Simulation summary

We ran ωB97X-D3(BJ) on gaseous SeO(OH) (name: hydroxooxoselenium) and found that its zero point energy (ZPE) is 0.436 eV. We ran harmonic transition-state theory on r²SCAN+rVV10//rev-vdW-DF2 on the reaction cyclo[CCCHCHCHCH]* → CCHCHCHCHC* on Si-terminated TiSi(210) (axes b < c < a) (remark: the same calculation in rev-vdW-DF2 missed its lab check on barriers) and found that its log10 of the forward rate coefficient in s⁻¹ at 200 °C is 1.2, its log10 of the forward rate coefficient in s⁻¹ at 300 °C is 3.3, its log10 of the forward rate coefficient in s⁻¹ at 400 °C is 4.8 and its decadic logarithm of the backward rate coefficient in s⁻¹ at 300 °C is 2.8. When gas-phase negative ion formation via e⁻ + RuOBr → RuO + Br⁻ is calculated with ωB97M-V//ωB97X-D3(BJ) (remark: not checked against measurements; a ground state's spin is unsure), the thermochemical reaction threshold ΔE(0 K) is -0.18 eV. We ran DD-PBE0 on HSE06 geometries on a Ge substitutional adjacent to a Si self-interstitial in Si (charge +1, spin 1/2, about Cs symmetry, nucleus: Si with 4 Si at 2.35 to 2.46 Å and 1 Ge at 2.43 Å, 2.42 Å from the atom with the most spin) (remark: this charge is never the stable one; the isotropic part lacks core polarization) and found that its A_iso(²⁹Si) is -39.8 MHz and its anisotropic part b of the silicon-29 hyperfine interaction (where A∥ = a + 2b) is -2.38 MHz. We ran a collision-limit estimate on ωB97M-V//PBE0-D3(BJ) on the gas-phase reaction ZrCl3(NH2) → ZrCl2(NH2) + Cl (remark: not checked against measurements) and found that its log10 k_∞ (s⁻¹), upper bound, 200 °C is -36.9, its log10 k_∞ (s⁻¹), upper bound, 300 °C is -27.7 and its log10 k_∞ (s⁻¹), upper bound, 400 °C is -21.2. We ran r²SCAN ΔSCF on r²SCAN+rVV10 geometries on a Si atom (in C3H9Si; bonded to 3 C, and to O of the surface) of the adsorbed product of the step O-H* + SiMe3(NMe2) → O-SiMe3* + HNMe2 on α-quartz SiO2(10-10) with 7.6 vicinal silanols per nm² (θ = 0.76 nm⁻²) (remark: not checked against measurements; the product may have lower forms) and found that its binding-energy shift ΔE_B of the Si 2p3/2 level from that of Si bound to N and 3 C in gaseous (CH3)3SiN(CH3)2 is 0.69 eV, its initial-state part of the Si 2p3/2 shift (relative to Si bonded to N and 3 C in gaseous SiMe3(NMe2)) is 1.19 eV and its final-state (screening) part of the Si 2p3/2 shift (relative to Si bonded to N and 3 C in gaseous SiMe3(NMe2)) is -0.50 eV. When the reaction Si-O + H2O → Si-OH + H-O of one molecule with one Si-O bond in amorphous-phase Na2Si2O5 (for cleavage of an individual 1.57 Å Si–O bond chosen for a low-lying transition state, target Si bearing 4 O, departing O shared by 1 Si and 3 Na at 119°, 119° and 120° to that bond) is calculated with r²SCAN on r²SCAN+rVV10 geometries (remark: barely checked against measurements; a learned potential made the glass; other bonds change too; probably about 0.2 eV too low, to judge by coupled cluster on molecules; the search is unsure in glasses with a metal; includes the molecule's move from another atom, where it may react more easily; the attacked bond doesn't fully break), the activation energy relative to the molecule's lowest-energy state next to the bond is 1.18 eV. We ran transition-state theory on optB88-vdW//r²SCAN+rVV10 on the reaction Mo(C6H6)2 → Mo(C6H6)* + C6H6 on amorphous WO3, OH coverage 4.1 nm⁻² (native WOx model) (surface cell area 1.46 nm², p = 10 Pa) (remark: r2SCAN+rVV10 missed its lab check on sticking probabilities; a lower path may exist; a structure isn't fully relaxed; an electron probably moves on adsorption; an upper limit; from a constrained structure, not a true saddle; may be too low, as electrons probably enter the slab's coarsely sampled conduction band; one patch of a glass that a learned potential made; the adsorbed molecule is an ion; with estimated vibrations) and found that its log10 of the net rate per site in s⁻¹ at 150 °C, ignoring competing reactions is 0.6, its log10 of the net rate per site in s⁻¹ at 250 °C, ignoring competing reactions is 2.8, its log10 of the net rate per site in s⁻¹ at 350 °C, ignoring competing reactions is 3.3 and its log10 of the net rate per site in s⁻¹ at 450 °C, ignoring competing reactions is 2.9. We ran r2SCAN meta-GGA on an In atom (bonded to 6 O; 2.60 Å from the defect) at interstitial H (charge -1; as a hydroxyl; nearest metals In at 2.6 Å, In at 2.6 Å, Zn at 2.7 Å, In at 2.7 Å and Zn at 2.7 Å) in amorphous In-Zn oxide (In:Zn = 1:1) (remark: not checked against measurements; a learned potential made the glass; the structure isn't a minimum in HSE06; it may ionize in a larger cell; metals trap two of the electrons, and in HSE06 such forms are almost never as stable as charge +1; includes a lasting rearrangement of the glass; without the cell's charged background, about 0.2 eV higher per unit of positive charge; with the core hole its sign may differ) and found that its initial-state In 1s core-level shift (CLS) from the mean In binding energy in the defect-free film is 0.17 eV and its initial-state chemical shift of the In 1s XPS binding energy from the same atom's defect-free value is 0.11 eV. When one H2O molecule in porous methylated silica glass (SiCOH) containing two CH3 groups per three Si (modeled by Si27C18O45H54) (transition state at a single cell's bottleneck: centre to nearest atom of the empty glass 2.9 Å, shortest guest–glass separation H···O 2.08 Å) is calculated with r²SCAN+rVV10 (remark: the glass is a bond-switching model; a lower path may be missing), the total Bader charge of the molecule is -0.01 e, the greatest distance between bonded atoms of the molecule is 0.968 Å, the largest atomic displacement u_max (glass atoms only) is 0.08 Å and the distortion energy of the glass matrix is 0.01 eV. When a Ga atom (bonded to 5 O; 3.43 Å from the defect) at an O vacancy (charge 0; the missing O was bonded to 1 In, 1 Ga and 1 Zn; nearest metals In at 1.6 Å, Ga at 1.6 Å, Zn at 2.7 Å, Zn at 3.1 Å and Ga at 3.4 Å) in InGaZnO4 with an amorphous structure is calculated with r2SCAN meta-GGA (remark: such values missed their lab check; a learned potential made the glass; the sign means little, as η is near 1), the C_Q (e²qQ/h) of ⁷¹Ga is 10.6 MHz and the EFG tensor asymmetry is 0.92. We ran r²SCAN+rVV10 on an unsupported 8-cation-layer (101) slab cleaved from ferroelectric o-Hf0.5Zr0.5O2 (Pca21) (P ∥ c, alternating Hf/Zr planes, 2 H2O(ads)/37 Å² on each face) (remark: this method missed its lab check; includes the effect of the field from its faces' net charge; it may have no barrier to the lower form; only metastable) and found that its adsorption energy per H2O relative to the bare film (negative if favorable) is -1.830 eV.